- CoPtBr6 (C2/m), ferromagnetic (110) planes stacked antiferromagnetically: HSE06 maximum local spin moment 2.667 Bohr magnetons
- Sn3As4 (P-43m), at 2 GPa: LDA (remark: without LO-TO splitting) top zone-centre optical mode 234 cm^-1